Simulation summary

the gas-phase ion-pair formation e⁻ + HfCl2(OMe) → HfCl(OMe)⁺ + Cl⁻ + e⁻ by r²SCAN-D4//ωB97X-D3(BJ) (remark: not checked against measurements) => thermochemical threshold energy at 0 K 8.46 eV
gas-phase dipolar dissociation e⁻ + Cr(CO)6 → Cr(CO)5⁻ + CO⁺ + e⁻ by r²SCAN-D4//ωB97X-D3(BJ) (remark: not checked against measurements) => thermochemical threshold energy at 0 K 13.35 eV
reaction RuF2Cl2(g) + e⁻ → RuF2Cl(g) + Cl⁻(g) by PBE0-D3(BJ)//ωB97X-D3(BJ) (remark: not checked against measurements; a ground state's spin is unsure) => thermochemical threshold energy at 0 K -1.34 eV
the gas-phase dissociative ionization e⁻ + RhCl(CO)2 → Rh(CO)2 + Cl⁺ + 2 e⁻ by B2GP-PLYP-D3(BJ)//ωB97X-D3(BJ) (remark: not checked against measurements) => thermochemical threshold energy at 0 K 16.53 eV
the gas-phase ion-pair formation e⁻ + PHCl2 → PCl2⁺ + H⁻ + e⁻ by B2GP-PLYP-D3(BJ)//ωB97X-D3(BJ) (remark: not checked against measurements) => thermochemical threshold energy at 0 K 11.04 eV
gas-phase dissociative ionization e⁻ + GaMe(CF3) → Ga(CF3) + CH3⁺ + 2 e⁻ by CCSD(T)//ωB97X-D3(BJ) (remark: not checked against measurements) => thermochemical threshold energy at 0 K 11.07 eV
the gas-phase dissociative electron attachment e⁻ + Hf(NMe2)2(OH)2 → Hf(NMe2)(OH)2⁻ + NMe2 by PBE0-D3(BJ)//ωB97X-D3(BJ) (remark: not checked against measurements) => thermochemical threshold energy at 0 K 3.48 eV
gas-phase dissociative ionization e⁻ + Co(CO)(NO)(NCMe) → Co(CO)(NO) + MeCN⁺ + 2 e⁻, NCMe: acetonitrile by ωB97M-V//ωB97X-D3(BJ) (remark: not checked against measurements; spin-contaminated) => thermochemical threshold energy at 0 K 12.93 eV
e + AlCl2(AsH3) → Cl + AlCl(AsH3)+ + 2e (dissociative ionization, gas phase) by r²SCAN-D4//ωB97X-D3(BJ) (remark: not checked against measurements) => thermochemical threshold energy at 0 K 11.09 eV
reaction SnH2F2(g) + e⁻ → SnHF2⁺(g) + H⁻(g) + e⁻ by r²SCAN-D4//ωB97X-D3(BJ) (remark: not checked against measurements) => thermochemical threshold energy at 0 K 11.28 eV
gas-phase dissociative ionization e⁻ + SeCl(OiPr) → Se(OiPr)⁺ + Cl + 2 e⁻ by ωB97M-V//ωB97X-D3(BJ) (remark: not checked against measurements) => thermochemical threshold energy at 0 K 11.02 eV
reaction PHBr2(g) + e⁻ → PHBr(g) + Br⁻(g) by ωB97M-V//ωB97X-D3(BJ) (remark: not checked against measurements) => thermochemical threshold energy at 0 K -0.59 eV
the gas-phase dissociative ionization e⁻ + InCpMe2 → InMe2 + Cp⁺ + 2 e⁻ by r²SCAN-D4//ωB97X-D3(BJ) (remark: not checked against measurements) => thermochemical threshold energy at 0 K 10.63 eV
the gas-phase dissociative electron attachment e⁻ + SbEtCl2 → SbEtCl + Cl⁻ by r²SCAN-D4//ωB97X-D3(BJ) (remark: not checked against measurements) => thermochemical threshold energy at 0 K -0.09 eV
gas-phase dissociative ionization e⁻ + SH(OMe) → S(OMe) + H⁺ + 2 e⁻ by CCSD(T)//ωB97X-D3(BJ) (remark: not checked against measurements) => thermochemical threshold energy at 0 K 16.86 eV
the gas-phase ion-pair formation e⁻ + SrF → Sr⁺ + F⁻ + e⁻ by CCSD(T)//ωB97X-D3(BJ) (remark: not checked against measurements) => thermochemical threshold energy at 0 K 7.79 eV